DFT results

Compound, Case, Functional, Remark, ⁶⁷Zn C_Q [MHz]
amorphous In-Ga-Zn-O (In:Ga:Zn = 2:1:2), "Zn atom (bonded to 5 O; 3.25 Å from the defect) at an O vacancy holding two H (charge 0; as two H on metals; the missing O was bonded to 3 In and 1 Zn; nearest metals In at 2.0 Å, Zn at 2.1 Å, In at 2.2 Å, In at 2.3 Å and Zn at 3.6 Å)", HSE06 on r2SCAN geometries, "such values missed their lab check; a learned potential made the glass; the sign means little, as η is near 1", -16.7
amorphous In-Ga-Zn-O (In:Ga:Zn = 1:3:2), "Zn atom (bonded to 4 O; 3.57 Å from the defect) at interstitial H (charge -1; as H on metal; nearest metals Zn at 1.8 Å, In at 2.0 Å, Zn at 2.0 Å, Ga at 3.1 Å and Zn at 3.6 Å)", LAK on r2SCAN geometries, such values missed their lab check; a learned potential made the glass; usually not the lowest form at this charge; includes a lasting rearrangement of the glass, 26.6